Formula & Space group & Case & Theory & Remark & Result \\
\hline
SnGe2SiSe4S4 & P2 & - & hybrid DFT (HSE06) & - & Hill-averaged shear modulus G$_{H}$ 13.18 GPa; Hill-averaged Young's modulus 32.15 GPa; E$_{mix}$ (ref. SnGe$_{2}$SiSe$_{8}$ and SnGe$_{2}$SiS$_{8}$, both P2) 5.221 meV atom⁻¹; polycrystalline Poisson's ratio ν (Hill average) 0.220; isotropic aggregate V$_{P}$ 3.140 km/s; shear sound speed (polycrystalline) 1.882 km/s \\
Ir$_{2}$UGe$_{2}$ & No. 129 & (100) facet, thickness t = 6.2 Å & hybrid DFT (HSE06) & not the ground state & E$_{vac}$ − E$_{F}$ 4.25 eV \\
Mg2Ga & P-62m & (10-10) surface, 13.4 Å film & DFT-PBEsol & - & E$_{vac}$ − E$_{F}$ 3.88 eV \\
LuLiTe$_{2}$ & No. 164 & - & DFT (r2SCAN) & - & electron effective mass m* 0.48 m_0 \\
Ti$_{2}$ZrScP$_{2}$ & No. 107 & neutral Ti self-interstitial, 30-atom supercell, referenced to the pure elements & PET-MAD-S 1.6 (machine-learned potential) & - & ΔE$_{f}$ 5.29 eV \\
LaCN2F & - & (110) film, about 13 Å thick (on the ordered crystal's own axes), with Cl for the outermost F & DFT-PBEsol & - & ionization potential (IP) 6.24 eV \\
Al$_{2}$PAs & No. 156 & neutral As self-interstitial, calculated in a cell of 64 atoms & DFT (r2SCAN) & - & max. displacement of host atoms 1.399 angstrom \\
Pd8AuSn6 & R-3 & neutral Pd interstitial, 30-atom cell & r2SCAN+SOC & - & average DOS within approximately ±0.4 eV of the Fermi level 0.366 states/eV per atom \\
Hf$_{5}$Ge$_{3}$ & No. 193 & Sb-for-Ge substitution, on 1 of 12 sublattice sites & N12 & doubtful: it includes the strain energy of another functional's geometry & substitution energy E$_{sub}$ 0.74 eV \\
In$_{4}$AuIrSr$_{2}$ & No. 38 & neutral Au monovacancy, 32-atom supercell, referenced to the pure elements & DFT (r2SCAN) & - & ΔE$_{f}$ 1.63 eV \\
Ga$_{3}$AlAsSb$_{3}$ & No. 8 & - & DFT (r2SCAN) & - & average DOS within approximately ±0.4 eV of the Fermi level 0.041 states/eV per atom \\
AuBaGe & No. 187 & (11$\bar{2}$0) facet, thickness t = 8.9 Å & r2SCAN+SOC & - & average DOS within approximately ±0.2 eV of the Fermi level 0.980 states/eV per atom \\
PbGe$_{2}$F$_{6}$ & No. 12 & neutral Pb self-interstitial, calculated in a cell of 36 atoms & DSH & - & theoretical E$_{gap}$ (HOMO-LUMO) 2.362 eV \\
Mo$_{2}$V$_{3}$ & No. 166 & (11$\bar{2}$0) facet, thickness t = 8.5 Å & hybrid DFT (HSE06) & - & average DOS within approximately ±0.2 eV of the Fermi level 0.786 states/eV per atom \\
CsCl-type InRh & - & Sb-for-Rh substitution, on 1 of 16 sublattice sites & DFT-PBEsol & - & substitution energy E$_{sub}$ 3.11 eV \\
CuGePS & No. 160 & - & SOGGA & - & average DOS within approximately ±0.2 eV of the Fermi level 0.078 states/eV per atom \\